First-principles data

Compound; Case; Theory; Result
gaseous La(OH)(OiPr)2⁺; doublet, cation of: hydroxodiisopropoxolanthanum; ωB97X-D3(BJ); "Hirshfeld charge on the La atom 1.13 e; Hirshfeld charge on the hydroxo ligand -0.28 e; least positive Hirshfeld charge on one isopropoxo ligand -0.20 e; most positive Hirshfeld charge on one isopropoxo ligand 0.34 e; Hirshfeld spin population on the La atom 0.01; Hirshfeld spin population on the hydroxo ligand 0.00"
gaseous LaH(OiPr)2⁻; doublet, anion of: hydridodiisopropoxolanthanum; ωB97X-D3(BJ); "Hirshfeld charge on the La atom 0.15 e; Hirshfeld charge on the lone H on the central La -0.32 e; Hirshfeld charge on each isopropoxo ligand -0.41 e; Hirshfeld spin population on the La atom 0.95; Hirshfeld spin population on the lone H on the central La 0.01; Hirshfeld spin population on each isopropoxo ligand 0.02"